DFT results

* orthorhombic TiAl$_{2}$ in Cmmm, orthorhombic, cadmium-for-aluminum substitution (site 1 of 3), 1 out of 24: PET-MAD-S 1.6 (machine-learned potential) ΔE$_{sub}$ 1.03 eV
* cooperite (PtS), calcium-for-platinum substitution, 1 out of 16: DFT (PBEsol) (remark: doubtful: it includes the strain energy of another functional's geometry) ΔE$_{sub}$ -2.60 eV
* cubic Hf$_{4}$Co$_{7}$Si$_{6}$ in Im$\bar{3}$m, cubic, aluminum-for-cobalt substitution (6-fold site), 1 out of 14: HSE06 hybrid DFT (remark: doubtful: it includes the strain energy of another functional's geometry) ΔE$_{sub}$ 1.72 eV
* trigonal Co$_{2}$AlSi$_{2}$ in P$\bar{3}$m1, trigonal, lithium-for-cobalt substitution, 1 out of 12: SevenNet-0 (machine-learned potential) ΔE$_{sub}$ 1.35 eV
* cubic V$_{7}$Rh in Im$\bar{3}$m, cubic, ruthenium-for-rhodium substitution, 1 out of 4: r²SCAN+rVV10 ΔE$_{sub}$ 0.04 eV
* hexagonal WRh$_{3}$ in P6$_{3}$/mmc, hexagonal, niobium-for-rhodium substitution, 1 out of 18: HSE06 hybrid DFT ΔE$_{sub}$ 0.49 eV
* rhombohedral CdCN$_{2}$ in R$\bar{3}$m, rhombohedral, beryllium-for-cadmium substitution, 1 out of 13: PET-OMAD-S (machine-learned potential) ΔE$_{sub}$ -1.21 eV
* wolframite-type MgWO$_{4}$ in P2/c, monoclinic, silver-for-magnesium substitution, 1 out of 4: HSE06 hybrid DFT ΔE$_{sub}$ 7.00 eV
* akimotoite (MgSiO$_{3}$) in R$\bar{3}$, rhombohedral, copper-for-silicon substitution, 1 out of 8: r2SCAN meta-GGA ΔE$_{sub}$ 8.33 eV
* Zr2Ir3Ni3 in Pmmm, Cu substituting for Ni (next to 6 Ir, 2 Ni and 4 Zr), 1 in 12: r2SCAN meta-GGA ΔE$_{sub}$ 0.21 eV
* wurtzite BP in P6$_{3}$mc, hexagonal, chlorine-for-phosphorus substitution, 1 out of 36: DFT-LDA (remark: doubtful: it includes the strain energy of another functional's geometry) ΔE$_{sub}$ 4.42 eV
* tetragonal CrHfCN in P4/mmm, tetragonal, phosphorus-for-carbon substitution, 1 out of 8: MACE-MPA-0 (machine-learned potential) ΔE$_{sub}$ 1.62 eV
* trigonal Ge$_{2}$BiInTe$_{5}$ in P3m1, trigonal, silicon-for-indium substitution, 1 out of 4: HSE06 hybrid DFT (remark: doubtful: it includes the strain energy of another functional's geometry) ΔE$_{sub}$ 0.84 eV
* TaV2Ge6 in C222, Mo substituting for V, 1 in 8: HSE06 hybrid DFT ΔE$_{sub}$ 0.17 eV
* tetragonal Hf$_{5}$Te$_{4}$ in I4/m, tetragonal, sodium-for-hafnium substitution (12-fold site), 1 out of 15: SevenNet-l3i5 (machine-learned potential) ΔE$_{sub}$ 1.70 eV
* TiMo5Al2 in R-3m, Ga substituting for Al, 1 in 8: PET-OMat-S (machine-learned potential) ΔE$_{sub}$ 0.30 eV
* Hf2ZrNb2S10 in P3m1, Bi substituting for Nb (site 1 of 2), 1 in 6: vdW-DF2 (remark: doubtful: it includes the strain energy of another functional's geometry) ΔE$_{sub}$ 2.64 eV
* trigonal Sc$_{3}$Pd$_{2}$Al$_{3}$Si in P31m, trigonal, gold-for-palladium substitution, 1 out of 12: MACE-MPA-0 (machine-learned potential) ΔE$_{sub}$ 0.14 eV
* tetragonal BaMgAsF in P4/nmm, tetragonal, germanium-for-arsenic substitution, 1 out of 8: DFT (PBEsol) ΔE$_{sub}$ 2.01 eV
* monoclinic Zn$_{3}$BPO$_{7}$ in Cm, monoclinic, selenium-for-oxygen substitution (site 1 of 9), 1 out of 28: DFT (PBEsol) ΔE$_{sub}$ 3.65 eV
* Ga2Al2P3Sb in Pm, Te substituting for Sb, 1 in 4: SevenNet-0+D3(BJ) (machine-learned potential) ΔE$_{sub}$ -0.46 eV
* rhombohedral Ta$_{2}$Nb$_{2}$TiC$_{5}$ in R3m, rhombohedral, vanadium-for-niobium substitution (site 2 of 2), 1 out of 8: DFT (PBEsol) ΔE$_{sub}$ 0.60 eV
* monoclinic Cu$_{2}$Ga$_{2}$S$_{3}$Te in C2, monoclinic, lead-for-gallium substitution, 1 out of 8: DFT-LDA (remark: doubtful: it includes the strain energy of another functional's geometry) ΔE$_{sub}$ 1.63 eV
* orthorhombic WTi$_{2}$O$_{6}$ in C222, orthorhombic, scandium-for-tungsten substitution, 1 out of 4: optB88-vdW (remark: doubtful: it includes the strain energy of another functional's geometry) ΔE$_{sub}$ -6.49 eV
* Hg3AsS4Br in P63mc, Ga substituting for Hg, 1 in 12: r2SCAN meta-GGA (remark: doubtful) ΔE$_{sub}$ -0.17 eV
* trigonal HfTiGaC in P$\bar{3}$m1, trigonal, germanium-for-carbon substitution (next to 6 Ti), 1 out of 8: DFT (PBEsol) ΔE$_{sub}$ 2.78 eV
* CdC2O4 in P21/c, P substituting for C, 1 in 8: HSE06 hybrid DFT (remark: doubtful: two programs disagree under PBEsol) ΔE$_{sub}$ -0.16 eV
* rhombohedral Ti$_{2}$Nb$_{4}$Co$_{7}$ in R3m, rhombohedral, tantalum-for-titanium substitution (15-fold site), 1 out of 8: PET-OMat-S (machine-learned potential) ΔE$_{sub}$ 0.06 eV
* Hf2GaC in R3m, Sn substituting for Ga, 1 in 7: DFT (PBEsol) (remark: doubtful) ΔE$_{sub}$ -0.32 eV
* cubic Rh$_{2}$NiAl in Fm$\bar{3}$m, cubic, platinum-for-nickel substitution, 1 out of 8: PET-OMat-S (machine-learned potential) ΔE$_{sub}$ 0.54 eV
* monoclinic WNi$_{4}$ in C2/m, monoclinic, gold-for-nickel substitution, 1 out of 24: DFT (PBEsol) ΔE$_{sub}$ 0.75 eV
* C15 TaCo$_{2}$ in Fd$\bar{3}$m, cubic, aluminum-for-cobalt substitution, 1 out of 16: DFT (PBEsol) ΔE$_{sub}$ -0.67 eV